formula & system & method & remark & ¹⁷O quadrupolar coupling constant C_Q [MHz] \\
\hline
a-InGaZnO$_4$ cooled at a rate of 270 × 10¹² K/s & O atom (bonded to 1 Ga and 2 Zn at 1.91 to 2.01 Å), defect-free, quenched sample 6 & LAK on r²SCAN geometries & such values missed their lab check; a learned potential made the glass; the sign means little, as η is near 1 & -2.86 \\